DFT results

formula & symmetry & method & atomic volume [Å3/atom] \\
\hline
TiNiSi4 & R-3m & MACE-MPA-0 (machine-learned potential) & 15 \\
HfN₂Zr & P6̄m2 & PBEsol & 12 \\